DFT results

crystal; case; theory; remark; result
scission of surface-bound Si3H8 into surface-bound SiH3SiH2 and SiH3 on the Co/Si termination of CoSi(100); -; optB88-vdW//rev-vdW-DF2; "not checked against measurements; an adsorbate has partly split"; ΔE_rxn (species adsorbed separately) -0.19 eV
surface reaction Mo(NH3)Cl(ads) → Mo(HCl)(NH2)(ads) on Mo/N-terminated β-Mo2N(001); -; r2SCAN+rVV10//rev-vdW-DF2; this method puts whole depositions too far uphill; ΔE_rxn (species adsorbed separately) 1.73 eV
the reaction Ta(N(CH3)2)5(NH2)* → Ta(N(CH3)2)5* + NH2* on N-terminated ε-TaN(10-11); -; RPBE//rev-vdW-DF2; this method puts whole depositions too far uphill; ΔE_rxn (species adsorbed separately) -1.48 eV
reaction MoI* + H* → Mo* + HI* on Si-terminated hexagonal MoSi2(10-11); -; rev-vdW-DF2; this method puts whole depositions too far uphill; ΔE_rxn (species adsorbed separately) 2.31 eV
amorphous SiO2 surface with an OH density of 4.1 nm⁻²; reaction OH* + PhCOOH → C7H5O2* + H2O (PhCOOH = benzoic acid), 1.45 nm² cell; r2SCAN+rVV10; "not checked against measurements; one patch of a glass that a learned potential made; the slab has a lower form"; "ΔE_rxn (separated reactants → adsorbed products) -0.87 eV; ΔEr for non-interacting reactants going to non-interacting products -0.18 eV; by-product desorption energy 0.69 eV"
the reaction CH3C(N)NC(CH2)CH2O* → CH3C(N)NC(CH2)CH2* + O* on Cu(111); -; rev-vdW-DF2; not checked against measurements; ΔE_rxn (species adsorbed separately) 0.28 eV
SiHF3(ads) → SiHF2(ads) + F(ads) on the W(110) surface; -; RPBE//rev-vdW-DF2; not checked against measurements; ΔE_rxn (species adsorbed separately) -0.87 eV
the reaction SiHCl* → SiH* + Cl* on Mo(110); -; RPBE//rev-vdW-DF2; not checked against measurements; ΔE_rxn (species adsorbed separately) -0.68 eV
splitting of Co(PF3)4* into Co(PF3)3* and PF3* on the CoSi2(111) surface with silicon as the outermost layer; -; r2SCAN+rVV10//rev-vdW-DF2; "this method puts whole depositions too far uphill; the surface itself rearranges"; ΔE_rxn (species adsorbed separately) -2.23 eV
splitting of Mo(CO)4* into Mo(CO)3* and CO* on the Mo5Si3(110) surface with silicon as the outermost layer; -; rev-vdW-DF2; this method puts whole depositions too far uphill; ΔE_rxn (species adsorbed separately) -0.29 eV
scission of surface-bound RhCl(PF3) into surface-bound RhCl and PF3 on the Al/Rh termination of RhAl(110); -; optB88-vdW//rev-vdW-DF2; this method puts whole depositions too far uphill; ΔE_rxn (species adsorbed separately) 0.31 eV
CH2CNHCH2(ads) → CH2CNHCH(ads) + H(ads) on the Ru(0001) surface; -; RPBE//rev-vdW-DF2; not checked against measurements; ΔE_rxn (species adsorbed separately) -0.04 eV